Calculations on one Au adatom on the Rh(111) surface biaxially compressed by 3% with PBEsol yield a distance to the nearest Rh atom (at the easiest hop's saddle) of 2.58 Å, a height above the clean surface's outermost atom (at the easiest hop's saddle) of 2.19 Å, a Bader charge (at the easiest hop's saddle) of -0.13 e and a magnitude of its Hirshfeld spin moment (at the easiest hop's saddle) of 0.00 μB.